Computed values

Formula & Space group & Functional & Result \\
\hline
AsIr2La2O2P & P4mm & r²SCAN & color coordinate L* 65; a* (CIELAB colour) -6; b* -2; chroma in the CIE L*a*b* colour space 7 \\
NbV2Pd6 intermetallic & C2/m & r²SCAN & average atomic basin volume of niobium from Bader analysis 12.8 Å3; average atomic basin volume of vanadium from Bader analysis 10.5 Å3; average atomic basin volume of palladium from Bader analysis 17.1 Å3 \\
C12H12ClNO5 & P21 & r2SCAN+rVV10 & number of 2p electrons per carbon atom in filled states 2.6; occupied C 2p band center relative to the valence band maximum -4.94 eV; number of 1s electrons per hydrogen atom in filled states 0.7; occupied H 1s band center relative to the valence band maximum -5.50 eV; number of 2p electrons per oxygen atom in filled states 4.6; occupied O 2p band center relative to the valence band maximum -3.61 eV \\
Mg2Ir2B & Immm & r²SCAN & interband ε2 at 3 eV 7.5; interband ε2 at 5 eV 8.7 \\
yttrium tin selenide (Y4SnSe2) & Cmcm & r2SCAN+rVV10 & EFG Vzz (Sn) -12.6 ×10²¹ V/m²; ηQ(Sn) 0.77; EFG Vzz (Se) -3.34 ×10²¹ V/m²; ηQ(Se) 0.85 \\
zirconium osmium germanide (ZrOsGe) & P-62m & r²SCAN & volume-normalised absorption cross-section of a small spherical particle in water over 400–700 nm 9.5 μm²/μm³; volume-normalised absorption cross-section of a small spherical particle in water over 700–1350 nm 5.6 μm²/μm³ \\
F9O3V4 & P1 & r2SCAN+U & effective mass of holes at 5° to the b-axis 2.0 m0; hole effective mass at 10° from the a* axis 13 m0 \\
strontium ruthenium silver nitride (Sr2RuAgN) & P4/mmm & r²SCAN & free-carrier plasma energy without interband screening 4.40 eV; unscreened plasma energy (minimum over polarisation directions) 2.34 eV; lowest volume plasmon energy Ep 8.31 eV; quasi-static Q_LSPR (−ε1/ε2) at 633 nm 0.29; total solar absorptance of an opaque surface 42 %; VLT (10 nm film) 40 % \\
BaMg2FeH8 & P-3m1 & r²SCAN & modulus of rigidity (G) 42.9 GPa; modulus of elasticity 102 GPa; Poisson's ratio ν 0.19; theoretical density 3.37 g/cc; inverse volume compressibility 55.1 GPa; A^U 0.16 \\
Zr3Fe2Ir intermetallic & P4/mmm & r²SCAN & theoretical band gap including spin-orbit coupling 0.00 eV \\
Ag5Au6In intermetallic & Immm & r²SCAN & ρ × λ (worst axis) 10.8 ×10⁻¹⁶ Ω m² \\
Sr2CaSn6 intermetallic & C2/m & r²SCAN & strontium 4d density of states at the Fermi energy per eV per strontium atom 0.31; calcium 3d density of states at the Fermi energy per eV per calcium atom 0.30; tin 5s density of states at the Fermi energy per eV per tin atom 0.053; tin 5p density of states at the Fermi energy per eV per tin atom 0.37 \\